Relaxed structures from a DFT study of an As dangling bond (backed by two Ga and one As) near the interface of Al2O3 on As-terminated GaAs(001)

They can include metastable forms and reference structures, such as a clean host or a free molecule. Learned potentials proposed many of the starting structures, and made any amorphous part.

A reaction's end (Al56As56Ga48H4O78), relaxed in HSE06:
242
Lattice="11.3358 0 0 0 11.3358 0 -0.0883 -0.3394 31.3893" pbc="T T T"
As 9.567 3.446 0.184
As 3.621 3.548 0.272
As 1.129 6.546 0.296
As 7.531 7.334 0.338
As 0.848 0.402 0.398
H 0.059 5.493 0.536
As 10.311 10.04 0.561
As 4.841 10.159 0.741
As 6.538 0.588 0.935
Ga 8.541 5.319 1.465
Ga 11.165 2.517 1.708
Ga 2.704 5.285 1.717
Ga 5.36 2.693 1.766
Ga 0.025 8.073 1.832
Ga 5.874 8.179 1.895
Ga 2.74 11.018 1.903
Ga 8.555 10.943 2.093
As 7.049 3.972 3.047
As 4.223 6.744 3.089
As 1.322 3.861 3.195
As 9.828 6.695 3.164
As 9.918 1.145 3.342
As 4.111 1.167 3.3
As 1.421 9.49 3.279
As 7.12 9.542 3.472
Ga 5.628 5.326 4.541
Ga 8.389 2.567 4.617
Ga 11.255 5.295 4.6
Ga 2.7 2.531 4.721
Ga 2.846 8.071 4.654
Ga 5.584 11.038 4.689
Ga 11.319 10.96 4.678
Ga 8.521 8.05 4.753
As 4.207 3.943 6.039
As 1.375 6.68 6.049
As 1.355 1.046 6.123
As 7.029 1.111 6.07
As 9.837 3.919 6.071
As 7.01 6.68 6.088
As 9.913 9.541 6.103
As 4.196 9.559 6.075
Ga 5.597 2.516 7.477
Ga 11.244 2.469 7.493
Ga 2.789 5.304 7.504
Ga 8.434 5.298 7.522
Ga -0.01 8.117 7.491
Ga 5.621 8.148 7.49
Ga 2.784 10.962 7.524
Ga 8.455 10.983 7.476
As 4.211 1.074 8.904
As 9.852 1.05 8.93
As 1.357 3.868 8.908
As 7.013 3.888 8.931
As 4.202 6.737 8.918
As 9.874 6.728 8.906
As 1.372 9.528 8.932
As 7.043 9.562 8.908
Ga 2.775 2.455 10.342
Ga 8.424 2.467 10.342
Ga 5.627 5.335 10.342
Ga 11.275 5.293 10.32
Ga 8.454 8.131 10.336
Ga 11.27 10.934 10.335
Ga 5.638 11.006 10.323
Ga 2.78 8.12 10.36
As 1.361 1.006 11.742
As 4.196 3.921 11.735
As 9.804 3.933 11.739
As 4.208 9.581 11.715
As 7.052 1.051 11.794
As 1.363 6.67 11.767
As 7.056 6.718 11.795
As 9.846 9.53 11.778
Ga 11.199 2.439 13.044
Ga 5.649 2.558 13.139
Ga 5.633 8.203 13.127
Ga 2.789 5.277 13.223
Ga 11.236 8.05 13.163
Ga 2.794 10.931 13.191
Ga 8.46 10.953 13.242
Ga 8.447 5.313 13.299
As 4.243 1.126 14.504
As 1.282 3.763 14.498
As 1.378 9.395 14.541
As 9.924 1.06 14.569
As 4.238 6.814 14.578
As 7.01 9.517 14.647
As 7.023 3.858 14.726
As 9.928 6.679 14.743
H 3.505 4.374 15.704
Ga 2.587 2.238 15.921
Ga 0.061 10.897 15.904
Ga 5.633 5.438 16.041
Ga 5.63 11.082 15.959
Ga 8.52 2.39 16.127
Ga -0.024 5.074 16.1
Ga 2.695 7.989 16.107
Ga 8.563 8.227 16.118
As 3.625 4.351 17.233
As 3.663 10.12 17.175
As 9.502 10.18 17.161
As 1.805 0.48 17.441
As 10.111 3.532 17.548
As 1.813 6.056 17.535
As 7.113 6.72 17.542
As 7.015 0.993 17.576
H 5.922 2.079 17.749
Al 8.718 5.185 18.595
Al 10.051 9.845 19.415
Al 4.26 10.271 19.51
O 9.767 6.11 19.659
Al 6.407 7.407 19.74
O 10.921 8.336 19.927
O 5.107 8.747 20.023
O 5.322 0.298 20.099
O 8.426 10.142 20.126
O 2.745 1.98 20.235
O 8.191 4.357 20.161
O 2.294 7.576 20.195
O 2.597 10.338 20.182
Al 7.283 0.132 20.29
Al 1.506 0.564 20.426
O 5.488 3.261 20.41
O 5.136 6.263 20.432
Al 1.22 9.085 20.377
O 0.086 10.648 20.398
Al 1.578 5.912 20.461
O 8.26 1.612 20.568
Al 4.457 1.802 20.572
O 0.283 1.944 20.617
O 0.372 4.604 20.567
O 2.878 4.661 20.676
Al 3.969 7.576 20.704
Al 7.257 3.083 20.817
O 7.767 7.749 20.781
Al 1.554 3.272 20.9
Al 9.922 4.754 20.896
Al 9.617 7.42 20.883
Al 4.594 4.707 21.127
Al 9.999 1.66 21.283
Al 7.894 9.238 21.855
O 9.712 3.273 22.055
O 9.744 6.06 22.126
O 9.625 8.885 22.122
O 1.08 9.049 22.149
O 7.216 10.916 22.112
O 1.827 0.606 22.271
O 4.421 1.719 22.34
O 1.399 6.343 22.316
O 3.806 7.725 22.434
Al 10.948 10.099 22.355
O 10.145 0.372 22.464
O 7.022 2.946 22.593
O 1.527 3.441 22.826
O 4.834 4.545 22.843
Al 2.087 7.867 22.947
O 4.198 10.255 22.948
Al 3.453 0.394 23.021
O 6.704 8.521 23.165
Al 4.965 8.81 23.268
Al 5.467 2.626 23.442
Al 8.59 3.081 23.41
Al 1.399 1.805 23.515
Al 1.346 5.09 23.549
Al 7.519 0.232 23.737
Al 9.547 5.964 23.839
O 8.659 1.55 24.19
O 11.188 10.284 24.159
O 6.027 0.956 24.353
O 8.531 4.535 24.363
O 8.775 7.401 24.45
Al 10.059 0.386 24.466
O 2.775 1.155 24.482
O 0.004 1.733 24.509
O 11.144 5.429 24.519
O 2.742 5.625 24.532
O 8.656 10.419 24.546
Al 4.606 5.073 24.578
O 2.067 8.446 24.617
Al 6.758 7.677 24.821
O 5.001 3.348 24.946
O 4.946 8.248 24.938
O 6.314 5.946 25.023
Al 9.138 8.9 25.328
Al 0.792 9.482 25.347
Al 7.544 4.921 25.84
Al 3.478 9.01 25.775
O 4.257 10.603 25.931
Al 5.608 0.383 25.983
Al 2.863 0.538 26.161
Al -0.001 1.977 26.262
Al 10.858 5.088 26.302
Al 2.693 6.049 26.324
O 7.604 8.515 26.266
O 10.746 8.758 26.278
O 1.935 10.315 26.328
O 4.114 5.053 26.436
O 10.323 0.532 26.473
O 9.068 5.623 26.625
Al 4.752 3.418 26.721
O 10.665 3.463 26.7
O 4.452 1.528 26.815
O 1.679 1.814 26.825
O 6.979 0.07 26.914
O 1.09 5.643 26.945
O 3.147 7.687 26.938
O 6.578 3.883 26.968
Al 7.751 8.395 27.994
Al 11.137 8.731 28.089
Al 10.32 0.381 28.245
O 3.846 3.189 28.398
Al 8.887 5.613 28.402
O 7.482 6.729 28.51
Al 6.936 0.15 28.626
Al 1.612 2.33 28.558
O 9.436 8.643 28.613
O 0.204 10.4 28.645
Al 4.443 1.427 28.722
Al 6.816 3.585 28.739
O 1.031 7.634 28.672
Al 2.955 7.714 28.735
O 11.129 1.854 28.777
O 8.491 3.998 28.92
O 10.551 5.454 28.88
Al 1.034 5.74 28.877
O 5.133 -0.222 28.993
O 6.247 1.935 28.975
O 8.801 0.049 29.09
O 2.643 0.929 29.079
O 2.899 5.909 29.056
O 1.093 3.894 29.186
O 7.131 9.546 29.208
O 4.851 7.805 29.276
Al 10.556 3.586 29.373
O 5.676 4.886 29.41
O 2.936 9.441 29.361
Al 3.911 4.507 29.616
Al 1.753 10.767 29.564
Al 6.131 6.59 29.738
Al 4.747 9.559 29.728
Al 8.819 9.774 29.93
H 6.831 0.415 30.87
